Calculated properties

ωB97X-D3(BJ) gives the gas-phase abstraction Cu(hfac)(cod) + OH → Cu(cyclo[CH2CH2CHCHCH2CHCHCH])(hfac) + H2O (cod: 1,5-cyclooctadiene, hfac: hexafluoroacetylacetonate) a Cu Hirshfeld charge (first product) of 0.44 e, an O–H internuclear separation for the new bond in the second-listed product of 0.96 Å, a Mayer bond index for the O-H bond formed in the second product of 1.00 and a charge on the oxygen centre in the second product by Hirshfeld partitioning of -0.33 e.
RPBE ΔSCF on r²SCAN+rVV10 geometries gives a C atom (in C2H6Ga; bonded to 3 H and Ga) of the adsorbed product of the step GaMe3 → GaMe2* + Me* on clean W(110) (at a coverage of 0.88/nm²) (remark: not checked against measurements; the product may have lower forms) a work-function-corrected C 1s BE shift (adsorbate-free surface Φ added) relative to C coordinated to 3 H and one Ga in trimethylgallium (TMG) vapor of -1.36 eV.
harmonic transition-state theory on RPBE//rev-vdW-DF2 predicts that RhF6(a) → RhF5(a) + F(a) on the Rh(111) surface with a preadsorbed aluminum density of 11.9 atoms/nm² (surface cell area 1.01 nm²) (remark: it may split as it lands; the search may have missed a lower arrangement of the layer; may be too fast, as any rise to the separated fragments isn't counted; further bonds break past the saddle) has a log10 of the rate constant of the forward reaction in s⁻¹ at 200 °C of 11.8, a log10 of the rate constant of the forward reaction in s⁻¹ at 300 °C of 11.9 and a log10 of the rate constant of the forward reaction in s⁻¹ at 400 °C of 12.0.
PBEsol ΔSCF on r²SCAN geometries predicts that a Hf atom (bonded to 6 O at 2.05 to 2.40 Å and 1 N at 2.09 Å; 2.1 Å from the defect's centre; 2.8 Å into the orthorhombic Hf0.5Zr0.5O2 from the electrode's outer plane that the polarization points towards) at an O vacancy (1.5 Å outside the electrode's outer plane that the polarization points towards) in a stack of orthorhombic Hf0.5Zr0.5O2 between TiN(111) electrodes with 5.6 more O per nm² (remark: atoms' shifts narrowly missed their lab check; one small model of the interface; the oxide has a head-to-head domain wall; includes a wider rearrangement of the stack; atoms move off their sites; without the defect, a final state screened by an electron from the metal, up to 1 eV under the poorly screened one; a final state screened by an electron from the metal, up to 1 eV under the poorly screened one; the frozen core made Hf's shifts 21% too large in test molecules) has a ΔEB(Hf 4f) relative to the same atom in the defect-free system of -0.49 eV, a Hf 4f core-level shift in the initial-state approximation, with respect to the same atom in the absence of the defect of -0.49 eV and a final-state contribution to the Hf 4f core-level shift relative to the same atom without the defect of 0.00 eV.
r²SCAN ΔSCF on r²SCAN+rVV10 geometries predicts that an O atom (bonded to Mo, and to Zn of the surface; one of 2 alike) of intact adsorbed MoO2Cl2 on bare zinc-blende ZnS(110) (coverage 0.82 per nm²) (remark: not checked against measurements) has an initial-state contribution to the oxygen 1s chemical shift from oxygen bonded to molybdenum in MoO2Cl2 vapour of 0.49 eV.
DFT (r2SCAN) predicts that a free-standing 1.12 nm thick (111) film of ruthenium aluminide (Pm-3m) (13 atomic layers, Al-terminated on both sides, ordered O adlayer of 6.5 atoms/nm² on the top surface, T = 300 K, transport along [10-1], projected onto atomic spheres) has a layer-resolved ballistic conductance fraction (layer 6 from the top, Ru plane) of 13.2 %, a layer-resolved ballistic conductance fraction (layer 7 from the top, Al plane) of 0.3 %, a layer-resolved ballistic conductance fraction (layer 8 from the top, Ru plane) of 15.5 %, a layer-resolved ballistic conductance fraction (layer 9 from the top, Al plane) of 0.4 %, a layer-resolved ballistic conductance fraction (layer 10 from the top, Ru plane) of 15.1 % and a layer-resolved ballistic conductance fraction (layer 11 from the top, Al plane) of 0.5 %.
hybrid DFT (HSE06) gives I at the P position (I_P) in zinc-blende gallium phosphide (remark: a charge may not be stable) a FWHM at 300 K of the luminescence from hole capture by a centre of charge +1 of 0.35 eV.
r²SCAN+rVV10 predicts that vacant O site near the junction of SiO2 with the (001) surface of Si (5.9 Å into the amorphous SiO2 from interface 1, total charge 0, reaction: Si-Si + a free H atom → Si• + H-Si, or a bridge of H) (remark: one path at one site in one model; not checked against measurements) has an energy difference between final and initial states, E_f − Ei of -0.83 eV.
rev-vdW-DF2 predicts that Zr(CH3C(CH2)CH3)Cp2Cl adsorbed on Al-terminated D023-ZrAl3(110) has a q_Bader(ads) of -0.84 e, a work-function difference between the surface with and without the adsorbate, one adsorbate per 2.45 nm² of -0.56 eV and a highest harmonic wavenumber of the adsorbate of 3183 cm^-1.
optB88-vdW//rev-vdW-DF2 gives the reaction SiH2Cl2* → SiHCl2* + H* on Si-terminated TaSi2(10-12) precovered with 7.9 CH3O per nm² (1.53 nm² cell) (remark: the same calculation in rev-vdW-DF2 missed its lab check on clean surfaces' barriers; the layer has a lower arrangement that the search missed; the surface itself rearranges; counts from the reactant's rearranged layer; the top may be too high, as its layer is in a higher form than the reactant's; the search may have missed a lower arrangement of the layer; may include a further rebuilding of the surface; the barrier may be too low, as DFT didn't follow the whole path) an apparent activation energy relative to the gas-phase reactant of 0.30 eV.
r²SCAN + T-matrix and Boltzmann transport predicts that Pd on Mg's site in MgO (Fm-3m) (neutral, 2 unpaired electrons) (remark: this method missed its lab check; leaves out scattering by the defect's spin or reorientation) has a defect density required to reduce the lattice thermal conductivity by 10% at 300 K of 2.7e+19 per cm³ and a defect density required to reduce the lattice thermal conductivity by 50% at 300 K of 4.7e+20 per cm³.
DFT (r2SCAN) predicts that a Zn atom (bonded to 4 O; 2.95 Å from the defect) at an O vacancy (charge 0; the missing O was bonded to 2 Ga and 1 Zn; nearest metals Ga at 1.6 Å, Zn at 1.7 Å, Ga at 2.8 Å, Zn at 3.0 Å and Ga at 3.2 Å) in amorphous Ga-Zn-O with Ga:Zn = 1:1 (remark: such values missed their lab check; a learned potential made the glass) has a ⁶⁷Zn NMR quadrupolar coupling parameter C_Q of 14.2 MHz and an EFG tensor asymmetry of 0.87.
DFT (r2SCAN) predicts that a Ga atom (bonded to 4 O; 3.25 Å from the defect) at an O vacancy with one H 6.0 Å away (charge -1; as H on metal; the missing O was bonded to 1 In and 2 Ga; the metals nearest to the vacant site are In at 2.0 Å, Zn at 2.3 Å, Ga at 2.5 Å, Ga at 3.0 Å and In at 3.1 Å) in amorphous In-Ga-Zn oxide (In:Ga:Zn = 2:3:1) (remark: such values missed their lab check; a learned potential made the glass; it may ionize in a larger cell; metals trap two of the electrons, and in HSE06 such forms are almost never as stable as charge +1) has a C_Q(⁷¹Ga) of -13.9 MHz and an EFG tensor asymmetry of 0.72.
optB88-vdW//rev-vdW-DF2 gives TiCl4(g) + 2 Si3H8(g) → TiSi2(s) + 2 SiCl2(g) + 4 H2(g) + 2 SiH4(g) (remark: this method missed its lab check, putting depositions too far uphill) a ΔEel for the reaction of 2.48 eV, a reaction Gibbs energy at 200 °C with all gaseous species at partial pressures of 1 bar of -0.40 eV, a reaction Gibbs energy at 300 °C with all gaseous species at partial pressures of 1 bar of -0.93 eV and a reaction Gibbs energy at 400 °C with all gaseous species at partial pressures of 1 bar of -1.46 eV.
DFT (r2SCAN) predicts that the 18 O atoms (those within 4 Å of the defect) at an O vacancy with one H 2.8 Å away (charge -1; as H on metal; the missing O was bonded to 4 In; the metals nearest to the vacant site are In at 1.7 Å, In at 2.0 Å, In at 2.2 Å, In at 2.4 Å and Ga at 3.4 Å) in amorphous oxide with a metal composition of In:Ga:Zn = 3:2:1 (remark: not checked against measurements; a learned potential made the glass; it may ionize in a larger cell; metals trap two of the electrons, and in HSE06 such forms are almost never as stable as charge +1; without the cell's charged background, about 0.2 eV higher per unit of positive charge) has a mean O 1s binding energy shift in the initial-state approximation, relative to the same atoms without the defect of -0.12 eV.
r²SCAN+rVV10 gives the band of the bend of OH bonded to two Al (the 2nd highest in wavenumber of 4 such; one mode per cell) at the reacting site after the step O-H* + HfCl4 → O-HfCl3* + HCl on a-Al2O3 (7.2 OH/nm²) (cell area 1.1 nm²) (remark: such values missed their lab check in r2SCAN+rVV10; one small patch, and a learned potential made the glass; other bonds also changed, which the equation doesn't show; the product may have lower forms) a harmonic frequency of 1116 cm^-1 and a harmonic band position after H → D exchange of 823 cm^-1.
DFT (r2SCAN) predicts that a Zn atom (bonded to 4 O; 2.55 Å from the defect) at an O vacancy (charge +2; the missing O was bonded to 4 Zn; nearest metals Zn at 2.1 Å, Zn at 2.4 Å, Zn at 2.6 Å, Zn at 3.0 Å and Ga at 3.2 Å) in amorphous Ga-Zn oxide (Ga:Zn = 1:5) (remark: not checked against measurements; a learned potential made the glass; includes a lasting rearrangement of the glass; without the cell's charged background, about 0.2 eV higher per unit of positive charge; with the core hole its sign may differ) has an initial-state Zn 1s core-level shift (CLS) from the mean Zn binding energy in the defect-free film of 0.27 eV and an initial-state chemical shift of the Zn 1s XPS binding energy from the same atom's defect-free value of 0.80 eV.
r²SCAN+rVV10//rev-vdW-DF2 predicts that Si3H8 adsorbed on Si-terminated PtSi(011) (axes b < a < c) precovered with 3.8 CH2CHCH2 per nm² (surface cell area 1.58 nm²) (remark: the same calculation in rev-vdW-DF2 missed its lab check on clean surfaces) has an adsorption energy E_ads (negative = bound) of -0.49 eV and a coverage-induced change in adsorption energy from the clean surface (positive if weaker) of 0.03 eV.
r²SCAN ΔSCF on r²SCAN+rVV10 geometries gives a C atom (in C6H16NSi; bonded to 3 H and C; one of 4 alike) of reacted SiH3(NiPr2) (split into C6H16FNSi (with F from the slab, with no bond to the surface) and H (on Si)) on F-terminated Si(100)-(2×1) (one F per dimer atom) (at a coverage of 0.85/nm²) (remark: not checked against measurements; other products may be lower) a C 1s binding energy shift relative to C bonded to 3 H and C in gas-phase SiH3(NiPr2) of -0.22 eV, an initial-state contribution to the C 1s core-level shift relative to C bonded to 3 H and C in gas-phase SiH3(NiPr2) of 0.90 eV and a C 1s final-state shift vs. C with 3 H and one C as nearest neighbors in SiH3(NiPr2) vapor of -1.12 eV.
binary-encounter-Bethe (BEB) theory on G0W0 levels//ωB97X-D3(BJ) predicts that gaseous MoO2HCl (name: chlorohydridodioxomolybdenum) (remark: not checked against measurements) has a total ionisation cross section σ_ion for 15 eV electrons of 0.806 Å², a total ionisation cross section σ_ion for 20 eV electrons of 3.25 Å², a total ionisation cross section σ_ion for 30 eV electrons of 6.65 Å², a total ionisation cross section σ_ion for 50 eV electrons of 9.66 Å², a total ionisation cross section σ_ion for 70 eV electrons of 10.6 Å² and a total ionisation cross section σ_ion for 100 eV electrons of 10.6 Å².
hybrid DFT (HSE06) gives Pd at the Hf position (Pd_Hf) in monoclinic hafnium oxide (P2_1/c) (charge +2, spin 1, about C1 symmetry, nucleus: O with 3 Hf at 2.06 to 2.12 Å, 4.68 Å from the atom with the most spin) a principal component of A(¹⁷O) with the smallest absolute value of 1.11 MHz, an intermediate-magnitude principal value of the ¹⁷O hyperfine tensor of 1.38 MHz, a ¹⁷O HFC principal value Aii (greatest in magnitude) of -22.1 MHz and a core contribution to the ¹⁷O Fermi contact term of 6.59 MHz.
RPBE//rev-vdW-DF2 predicts that the reaction (CH3)3CNH2* → CH3C(CH2)(CH3)NH2* + H* on Ru(0001) precovered with 11.8 F per nm² (1.02 nm² cell) (remark: the barrier may be too high, as the path starts above the reactants' lowest state; any barrier to entering the layer is left out) has an apparent activation energy relative to the gas-phase reactant of 1.58 eV.
r²SCAN+rVV10 predicts that a surface N atom (bonded to 2 H and 3 Ti; donating 2 H bonds to N; 0.2 Å above the adsorbate-free surface's top heavy atom) beside adsorbed atomic H on NH/TiN(111) (1 ML, bulk-continuation N sites) (at a coverage of 1.08/nm²) (remark: an idealized termination) has a d(N–H) of 1.02 Å, a minimum N–Ti bond length of 2.13 Å, a longest N–Ti bond of 2.27 Å and a H-to-acceptor separation in the shortest hydrogen bond donated to nitrogen of 2.31 Å.
RPBE ΔSCF on r²SCAN+rVV10 geometries gives a surface Au atom (bonded to 9 Au, and to Si of the adsorbate; 0.1 Å above the adsorbate-free surface's top heavy atom) beside the adsorbed product of the step SiH2Cl2 → SiH2Cl* + Cl* on clean Au(111) (at a coverage of 0.86/nm²) (remark: its lab check passed, but had no case like this; the real surface's full reconstruction is left out; the product may have lower forms) an Au 4f7/2 binding energy (referenced to the Fermi level, calibrated to one measured line) of 84.27 eV and an Au 4f7/2 chemical shift referenced to the substrate's own Au 4f7/2 line of 0.32 eV.
hybrid DFT (HSE06) predicts that oxygen vacancy near the a-La2O3/a-HfO2 interface (z = 3.2 Å into a-HfO2 (z = 0 at interface 1), bonding neighbors: 4 Hf) (remark: one site in one model; a metastable level; the glass itself may hold the carrier; the defect moves or rebonds away from this site; not converged with the cell's size; a lower structure may be missing; this method missed its lab check) has a +2/+1 trap level above the valence band edge of amorphous La2O3 of 4.52 eV, a separation between the amorphous La2O3 conduction-band edge and the +2/+1 trap level, EC − Et of 0.20 eV, a +2/+1 trap level above the valence band edge of amorphous HfO2 of 5.20 eV and a separation between the amorphous HfO2 conduction-band edge and the +2/+1 trap level, EC − Et of 0.35 eV.
transition-state theory with Eckart tunneling on CCSD(T)//ωB97X-D3(BJ) (ωB97X-V for some structures) predicts that the protolytic elimination of HF from RuO(NH2)2F2 + NH3 to form RuO(NH2)3F in the gas phase (remark: the same calculation in ωB97M-V missed its lab check on rates; its basis overbinds saddles with such heavy atoms, so the barrier is probably too low) has a decadic logarithm of the reaction rate constant in cm³ per molecule per second at 100 °C in the high-pressure limit of -17.1, a decadic logarithm of the reaction rate constant in cm³ per molecule per second at 200 °C in the high-pressure limit of -16.5, a decadic logarithm of the reaction rate constant in cm³ per molecule per second at 300 °C in the high-pressure limit of -16.0 and a decadic logarithm of the reaction rate constant in cm³ per molecule per second at 400 °C in the high-pressure limit of -15.6.
transition-state theory on r²SCAN+rVV10 predicts that the reaction Si-N + HCl → Si-Cl + H-N of one molecule with one Si-N bond in silicon-rich hydrogenated amorphous silicon nitride (SiN:H) with 13% H (modelled as Si52N56H16) (at one 1.73 Å bond picked as typical, with the attacked Si bonded to 1 H, 2 N and 1 Si, and the leaving N to 3 Si at angles of 108° and 127° to the bond) (remark: not checked against measurements; the glass is a bond-switching model; may be several orders of magnitude too high; the highest of 2 saddles; rough, as the saddle's unstable mode wasn't resolved; the attacked bond doesn't fully break; a higher saddle may lie on the way; no tunnelling or back reaction) has a decadic logarithm of the rate coefficient in s⁻¹ for a molecule in the site neighbouring the bond at 25 °C of -18.8 and a base-10 logarithm of the per-bond reaction rate in s⁻¹ under equilibrium with the gas phase (p = 1 bar, T = 25 °C) of -19.2.
DFT (PBEsol) predicts that the band of the Si-C stretch of CH3 bonded to Si (one mode per cell) at the reacting site after the step SiMe3(NMe2) → SiMe3* + NMe2* on clean Mo(110) (cell area 1.1 nm²) (remark: the product may have lower forms) has a bond length averaged over the stretching bonds of 1.902 Å.
DFT (r2SCAN) gives an O atom (bonded to 3 Ga; 2.55 Å from the defect) at interstitial H (charge +1; as a hydroxyl; nearest metals Ga at 2.4 Å, Ga at 2.7 Å, Ga at 3.1 Å, Ga at 3.3 Å and Ga at 3.3 Å) in amorphous form of Ga2O3 (remark: such values missed their lab check; a learned potential made the glass) a C_Q(¹⁷O) of 3.76 MHz and an EFG tensor asymmetry of 0.80.
HSE06//r²SCAN+rVV10 predicts that the removal of one surface atom as GaCl3(g) on initially bare GaN(10-10), after adsorbing 8.1 Cl per nm² (0.99 nm² cell) (remark: not checked against measurements; a rebuilt layer, which a real surface needn't reach; an upper bound) has an energy of removal at the most favourable site found, using surface ligands where any are needed of 2.14 eV.
r²SCAN with HSE06 band edges predicts that As at the Mg position (As_Mg) in magnesium zinc selenide (MgZn3Se4) (P-43m) (ordered alloy, under the most favorable growth conditions for the defect, Δμ_As = -0.01 eV and Δμ_Mg = -2.72 eV relative to the elemental phases) (remark: not checked against measurements) has a defect formation energy E^f for a mid-gap Fermi level of 1.31 eV.
B3LYP-D4/C-PCM with no outer waters gives aqueous-phase [Mn(C2H3N3)2(H2O)4]2+ (octahedral, sextet, ligand bound by 2 ring N, protonated at ring N ×2; ligand, in any protonation state: 1,2,4-triazole) a bond distance d(O–H) for the H with the most positive atomic charge of 0.971 Å, a zero-point energy correction of 576.0 kJ/mol and a CN of Mn of 6.